Calculated properties

compound	symmetry	method	effective mass of electrons [m₀]
BiNbC2	#160	PBE+D3(BJ)	0.46
In2SiGeO7	#74	DFT-LDA	0.21
Pb2ZrTiO6	#38	DFT-LDA	0.31
BaSrCa2Ti4O12	#139	DFT (PBEsol)	0.55